| compound | space group | system | theory | remark | result | expt. |
|---|---|---|---|---|---|---|
| Hf3Ni4Zn2 intermetallic | C2/m | - | PBEsol | - | volume 14.6 Å³ per atom | - |
| AuAlTeSe | P4mm | at a pressure of 8 GPa | SCAN | - | density of states within about 0.2 eV of the Fermi level 0.206 states/eV per atom | - |
| SnGe5S2Se4 | C2/m | - | PET-MAD-S 1.6 (machine-learned potential) | without LO-TO splitting | top optical phonon 256 cm⁻¹ | - |
| La2CrAlO6 (lanthanum chromium aluminum oxide) | P4/mmm | - | M05-2X | not the ground state | net moment 0.30 μB per atom | - |
| Al2SSeTe | Cm | same cell size and shape as Ga2SSeTe | LAK | - | computed smallest direct gap 1.950 eV | - |
| KSmS2 (potassium samarium sulfide) | R-3m | - | PBEsol | - | energy of formation -1.75 eV per atom | - |
| CaO (calcia) | - | uniaxially strained by -2.4% along [110] | r2SCAN | - | energy relative to the unstrained cell 5.081 meV/atom; uniaxial stress, positive in tension -4.965 GPa | - |
| cubic Mn3Ga | Fm-3m | +3% biaxial strain in the (111) plane, other dimensions held | r2SCAN | - | net moment 0.96 μB per atom | Mn3Ga (cubic D0_3, Fm-3m): saturation moment per atom 0.133 μB (film, 300 K, on V-buffered MgO, possible atomic disorder) |
| In6AlSb7 (indium aluminum antimonide) | R3m | uniaxially strained by +1.5% along [1-100] | BEEF-vdW | - | volume 36.6 Å³ per atom | - |
| Cs3MoO3Br3 | R3 | - | HSEsol | - | computed smallest direct gap 3.916 eV | - |
| NaBeSb (sodium beryllium antimonide) | P4/nmm | same cell size and shape as NaBeAs | MS2 | - | hole mass (harmonic mean over directions) 0.215 m_e | - |
| SrCu3O4 (strontium copper oxide) | P4/mmm | - | MACE-MPA-0 (machine-learned potential) | - | shear modulus (Hill average) 33.45 GPa; Young's modulus (Hill average) 87.67 GPa; elastic constant C11 277.8 GPa; elastic constant C12 107.2 GPa; elastic constant C13 24.44 GPa; elastic constant C33 56.66 GPa | - |
| RuO4 | C2/c | +2% biaxial strain in the (001) plane | rev-vdW-DF2 | - | volume 15.8 Å³ per atom | - |
| TiZrBi intermetallic | P4/nmm | same cell size and shape as ScZrBi | PBEsol | - | computed band gap 0.00 eV | - |
| Cu2ZnSnSSe3 | P1 | uniaxially strained by -1.5% along [001] | PBEsol | - | volume 21.7 Å³ per atom | - |
| Sr2Ni3Ag4 intermetallic | Fmmm | - | MACE-MPA-0 (machine-learned potential) | without LO-TO splitting | top optical phonon 153 cm⁻¹ | - |
| YCr2AlO6 (yttrium chromium aluminum oxide) | R3 | R3 ordered phase, 62% dissimilar pairs | r²SCAN+rVV10 | not the ground state | net moment 0.60 μB per atom | - |
| TiCo4Ir intermetallic | F-43m | - | PBEsol | - | lowest optical phonon at the zone centre (negative if imaginary) 107.4 cm⁻¹ | - |
| PdPt2Ni4 | C2/m | - | r2SCAN | - | density of states within about 0.2 eV of the Fermi level 0.890 states/eV per atom; spin polarisation near the Fermi level -62.83 %; largest spin moment on one atom 0.936 μB | - |
| Rh7Ni5 intermetallic | Pmm2 | - | HSE12s | - | computed band gap 0.00 eV | - |
| Au6In2Bi intermetallic | C2/m | - | WC | doubtful: it relaxed to a cell whose proportions differ from the given one's by over 8% | volume 19.9 Å³ per atom | - |
| Ti3Co2Si3 (titanium cobalt silicide) | Cmcm | uniaxially strained by +2.4% along [010] | SCAN | - | density of states within about 0.4 eV of the Fermi level 0.734 states/eV per atom | - |
| Ni3Co3Ga2 intermetallic | Pmmm | (001) in-plane biaxial strain of +2.4% | PBEsol | - | net moment 0.61 μB per atom | - |
| La2CuAu3In4 intermetallic | P-4m2 | - | LDA | - | computed band gap 0.00 eV | - |